r²SCAN gives Al4NPAs2 (space group I-4) a me* of 0.24 m_e. PBE+D3 predicts that an atomically thin sheet of Sn₃S₄Se₂ (remark: doubtful) has a me* of 0.34 m_e. GGA-PBEsol predicts that rhombohedral Cs₃LuCl₃Br₃ (space group R3m, no. 160) (at 0.5 GPa) has a me* of 0.41 m_e. mBJ predicts that Sc5AlN6 (space group R3) has a me* of 0.64 m_e. vdW-DF-C09 predicts that trigonal ordered W₀.₂₅Mo₀.₇₅S₁.₇₅Se₀.₂₅ (space group P3m1, no. 156) (+2% biaxial strain in the (0001) plane) (remark: doubtful: the gap is so narrow that the bands may be inverted) has a me* of 0.61 m_e. LDA gives orthorhombic ZrSi₃O₈ (space group Cmmm, no. 65) a me* of 0.88 m_e. SCAN gives orthorhombic Ca₃SnSe₄ (space group Pmmm, no. 47) a me* of 0.16 m_e. RPBE gives tetragonal KAgTe (space group P4/nmm, no. 129) a me* of 0.16 m_e. GGA-PBE predicts that orthorhombic Ba₃Ti₂SnO₉ (space group Cmmm, no. 65) (-1% biaxial strain in the (001) plane) (remark: doubtful) has a me* of 1.55 m_e. GGA-PBEsol gives trigonal ordered Mg₀.₅Zn₀.₅Te (space group P3m1, no. 156) (-1.2% biaxial strain in the (0001) plane) a me* of 0.12 m_e. LDA gives ScGaO3 (space group Cm) a me* of 0.43 m_e. GGA-PBEsol gives BaTiO3 (space group Amm2) (-0.75% biaxial strain in the (010) plane) a me* of 0.66 m_e. Experimentally, unstrained BaTiO3 (phase not stated) has an electron mass of 10 m_e (smallest effective mass, slightly oxygen-deficient).